Simulation summary

Q: What does revPBE give for RuCo2NiSi8 (space group C2/m)?
A: The formation enthalpy is -0.34 eV per atom.

Q: What does WC give for tetragonal Rb₆PbO₅ (space group No. 107)?
A: The theoretical direct gap E_g,dir is 1.451 eV.